Task: estimate the HSE06-D3(BJ)//r2SCAN+rVV10 result for the reaction O-H* + O-Zr(NMe2)3* → (O)2Zr(NMe2)2* + HNMe2 (later ligand exchange; following O-H* + Zr(NMe2)4 → O-Zr(NMe2)3* + HNMe2; the grafted Zr is bonded to one O and one OH of the surface) on OH-terminated α-cristobalite SiO2(101) with 4.9 OH nm⁻² as single silanols (lateral cell size 1.63 nm²) (remark: the starting surface has a lower form).
Answer: theoretical thin-slab band gap including surface states before the reaction 4.57 eV, energy of the slab's highest occupied state with respect to vacuum prior to reaction -5.61 eV, position of the initial slab's lowest empty electronic state relative to E_vac -1.03 eV, theoretical thin-slab band gap with surface states for the activated complex 4.65 eV, theoretical post-reaction bandgap of the thin slab with surface states included and any volatile product desorbed 4.80 eV and slab HOMO energy vs. vacuum after reaction (any gas-phase product removed) -6.12 eV